Task: estimate the r2SCAN+rVV10 result for polar orthorhombic (Pca21) HfO2 with Ba on 3.12% of the cation sites and compensating vacancies on 1.56% of the O sites ((001) film at -3% biaxial strain, one quasi-random Hf31BaO63 cell) (remark: not checked against measurements).
Answer: mean static permittivity (at fixed strain) 19.5, static permittivity normal to the film (at fixed strain) 21.7, mean optical permittivity 4.75, static permittivity along the long axis a (at fixed strain) 17.2, static permittivity along b (at fixed strain) 19.4 and static permittivity along the polar axis c (at fixed strain) 21.7

Task: estimate the rev-vdW-DF2 result for P/t-MoSi₂(112) adlayer system with atomic P on the Si termination (1.24 nm² cell) (remark: not checked against measurements; the surface itself rearranges).
Answer: mean formation energy per adsorbate (7.3 per nm², against PH3(g) and H2(g)) -0.78 eV

Q: What does r2SCAN meta-GGA give for N on Si's site next to Te on Si's site in diamond cubic Si [Fd-3m] (charge +1, C3v symmetry, local vibrational mode: the only one, 2-fold degenerate)?
A: The harmonic wavenumber is 673 cm-1, the harmonic wavenumber (64-site cell, one k-point) is 679 cm-1 and the harmonic wavenumber (¹⁵N in place of ¹⁴N at the defect's N) is 655 cm-1.

Q: What does HSE06-D3(BJ)//r2SCAN+rVV10 give for the reaction ethanedithiol → C2H5S2* + H* (by S-H scission, opening one of the surface's Si-N bonds; ethanedithiol = 1,2-ethanedithiol) on a-Si₃N₄ with 4.3 NH₂/nm² and 4.3 NH/nm² (1.16 nm² cell) (remark: not checked against measurements; its edge-sharing tetrahedra may be unusually reactive; one patch of a glass that a learned potential made; the slab has a lower form)?
A: The reaction energy (from the separated reactants to the adsorbed products) is -0.83 eV.

Task: estimate the rev-vdW-DF2//r2SCAN+rVV10 result for (cyclopentadienyl)trimethoxohafnium adsorbed on a full inhibitor layer of acetylacetone (enol) (bound by Hacac → C5H7O2* + ½ H2; 2.5 per nm²), less one molecule per cell, on bare Ru(0001) (1.57 nm² cell) (remark: not checked against measurements).
Answer: molecular adsorption energy (negative if bound) -0.79 eV

Q: What does RPA@PBEsol//r2SCAN+rVV10 give for RuO₄ on dehydrated amorphous SiO₂ with strained, exposed Si and 1.4 free OH/nm² (coverage 0.69 per nm², intact) (remark: not checked against measurements; one small patch, and a learned potential made the glass; the surface is metastable, as it has a lower form)?
A: The adsorption energy (negative if bound) is -0.61 eV.

Task: estimate the HSE06 on r2SCAN geometries result for an O atom (bonded to 1 In, 2 Ga and 1 Zn at 1.89 to 2.21 Å) in amorphous indium gallium zinc oxide with an atomic ratio of In:Ga:Zn = 3:1:1 (defect-free, quenched sample 4) (remark: such values missed their lab check; a learned potential made the glass).
Answer: quadrupole coupling C_Q of ¹⁷O -3.23 MHz

Q: What does r2SCAN+rVV10 give for a vacuum-separated HfO₂ (010) slab containing 6 cation planes and constructed from the antipolar orthorhombic structure (space group Pbca) (indexed on a 10.0 × 5.2 × 5.0 Å cell, in-plane lattice relaxed, with areas as cut, bare) (remark: not checked against measurements)?
A: The surface energy (mean of both faces) is 2.19 J/m2, the energy relative to the bulk monoclinic (P21/c) phase is 596.8 meV per cation, the energy of the crystal that it was cut from relative to the bulk monoclinic (P21/c) phase is 24.0 meV per cation and the magnitude of the difference between its faces' vacuum levels is 0.00 eV.

Q: What does optB88-vdW//rev-vdW-DF2 give for PF₃ on Si-terminated CoSi₂(111) (remark: the same calculation in rev-vdW-DF2 missed its lab check on binding energies)?
A: The harmonic free energy of adsorption at 10 Pa (200 °C) is 0.14 eV, the harmonic free energy of adsorption at 10 Pa (300 °C) is 0.40 eV and the harmonic free energy of adsorption at 10 Pa (400 °C) is 0.65 eV.

Task: estimate the scalar-relativistic PBE0 result for an isolated pair of neutral K and Ba atoms (lowest electronic state found, relative to the separate atoms) (remark: not checked against measurements).
Answer: interaction energy (2 Å apart) 7.966 eV, interaction energy (2.2 Å apart) 4.531 eV, interaction energy (2.4 Å apart) 2.695 eV, interaction energy (2.6 Å apart) 1.692 eV, interaction energy (2.8 Å apart) 1.098 eV and interaction energy (3 Å apart) 0.709 eV

Task: estimate the rev-vdW-DF2 result for the reaction cyclo[C(CCH2)CCHCHCH]* → cyclo[C(C)CCHCHCH]* + CH2* on Ni/Si-terminated NiSi(111) (remark: the barrier may be too low, as DFT didn't follow the whole path).
Answer: C-C distance in the transition state (breaking bond) 2.11 Å, magnitude of the transition state's imaginary frequency (rigid slab) 213 cm-1, net Bader charge on the adsorbate in the transition state -2.44 e and zero-point correction to the forward barrier -0.06 eV

Task: estimate the ωB97M-V//ωB97X-D3(BJ) result for the dissociation of an isolated SbOCl molecule into SbCl and O⁻ upon capture of a free electron (remark: not checked against measurements).
Answer: thermochemical threshold energy at 0 K 2.87 eV

Task: estimate the optB88-vdW//rev-vdW-DF2 result for PF₃ on CO/Ir(111) at a precoverage of 5.6 CO/nm² (1.61 nm² cell) (remark: the same calculation in rev-vdW-DF2 missed its lab check on clean surfaces).
Answer: adsorption energy (negative if bound) -1.87 eV

Q: What does PBE0-D3(BJ) give for the gas-phase reaction Ga(C5Me5) → Ga + C5Me5 (remark: not checked against measurements)?
A: The bond dissociation enthalpy at 298 K is 316.7 kJ/mol and the reaction entropy at 298 K and 1 bar is 160 J/(mol K).

Q: What does RPBE//r2SCAN+rVV10 give for the reaction Rh* + 2 HCl(g) + 2 CO(g) → RhCl2(CO)2(g) + H2(g) at the added Rh atom (originally bonded to 3 Rh) on Rh(111) slab with an adatom (1.55 nm² cell) (remark: not checked against measurements; its electronic state is in doubt; r2SCAN+rVV10's magnetism here may be an artefact)?
A: The overall reaction energy per atom removed is -1.78 eV.

Q: What does r2SCAN meta-GGA give for Ag at the Ga position (Ag_Ga) in beta-Ga₂O₃ [C2/m] (on the Ga site with 6 O neighbours at a mean 2.00 Å, net spin 2 μB at charge 0 and 1 μB at charge -1) (remark: from an extrapolated curve; such barriers missed their lab check, and real ones can be far lower)?
A: The classical capture barrier from the configuration-coordinate curves (electron capture at charge 0) is 0.04 eV.

Task: estimate the rev-vdW-DF2 result for CH3N adsorbed on Si-terminated IrSi(011) (axes b < a < c).
Answer: shortest bond from adsorbate N to surface Si 1.76 Å, shortest bond from adsorbate N to surface Ir 2.12 Å, C-H bond length within the adsorbate 1.10 Å and C-N bond length within the adsorbate 1.45 Å

Task: estimate the transition-state theory on r2SCAN+rVV10 result for the etch step CH3F(g) → CH3 (on 3 Cu) + F (on 3 Cu) (CH3F breaking its C-F bond) on clean Cu(111) slab (0.88 nm² cell) (remark: not checked against measurements).
Answer: log10 of the rate of crossing the barrier in s⁻¹ (from the gas at 1 Torr, per free site, 25 °C) -12.2, log10 of the rate of crossing the barrier in s⁻¹ (from the gas at 1 Torr, per free site, 250 °C) -5.2, log10 of the rate of crossing the barrier in s⁻¹ (from the gas at 1 Torr, per free site, 600 °C) -1.2, log10 of the rate constant of crossing the barrier in s⁻¹ (from the adsorbed state, 25 °C) -6.5, log10 of the rate constant of crossing the barrier in s⁻¹ (from the adsorbed state, 250 °C) 2.1 and log10 of the rate constant of crossing the barrier in s⁻¹ (from the adsorbed state, 600 °C) 6.7

Task: estimate the B2GP-PLYP-D3(BJ)//ωB97X-D3(BJ) result for the gas-phase dissociative electron attachment e⁻ + Sn(hmds)2 → Sn(hmds)⁻ + hmds (hmds: bis(trimethylsilyl)amido) (remark: not checked against measurements).
Answer: thermochemical threshold energy at 0 K 2.48 eV

Q: What does scalar-relativistic PBE0 give for an isolated pair of neutral C and Fe atoms (lowest electronic state found, classical scattering by the repulsive part of the potential, by centre-of-mass energy) (remark: not checked against measurements)?
A: The momentum-transfer cross section (at 100 eV) is 1.77 Å², the momentum-transfer cross section (at 300 eV) is 1.05 Å², the momentum-transfer cross section (at 1000 eV) is 0.490 Å² and the momentum-transfer cross section (at 3000 eV) is 0.201 Å².

Q: What does optB88-vdW//rev-vdW-DF2 give for the reaction MoH(Cp)* → Mo(Cp)* + H* on Mo/N-terminated β-Mo2N(001) (remark: the same calculation in rev-vdW-DF2 missed its lab check)?
A: The activation barrier from the adsorbed reactant is 0.53 eV.

Q: What does r2SCAN meta-GGA give for Bi at the In position (Bi_In) in bixbyite In₂O₃ (on the In site with 6 O neighbours at a mean 2.19 Å, net spin 1 μB at charge +1 and 0 μB at charge 0) (remark: this method missed its lab check)?
A: The transition level above valence band (+1/0) is 1.12 eV and the transition level below conduction band (+1/0) is 0.54 eV.

Q: What does LAK on r2SCAN geometries give for an H atom (of a hydroxyl; nearest O at 1.010 and 1.57 Å; its O has Zn at 2.13 Å (which has 4 O), In at 2.19 Å (6 O), In at 2.20 Å (6 O)) at interstitial H (charge +1; as a hydroxyl; nearest metals Zn at 2.4 Å, Zn at 2.6 Å, In at 2.6 Å, In at 2.8 Å and In at 3.0 Å) in a-InZnO (In:Zn = 1:1) (remark: such values missed their lab check, which had only other elements; a learned potential made the glass)?
A: The quadrupole coupling C_Q of ²H is 0.166 MHz and the field-gradient asymmetry η is 0.06.

Task: estimate the HSE06 ΔSCF result for an O atom (bonded to 1 Si at 1.63 Å and 1 Al at 1.73 Å with an angle of 161°; 3.3 Å from the defect's centre; 1.2 Å into the amorphous Al2O3 from the interface) at a Si dangling bond (backed by three Si) (charge -1; 0.2 Å into the Si from the interface) in a stack of Al₂O₃-on-silicon system with (001) substrate orientation (remark: atoms' shifts narrowly missed their lab check; one small model of the interface).
Answer: core-level O 1s binding-energy shift (relative to the mean line inside the amorphous Al2O3 without the defect) -1.59 eV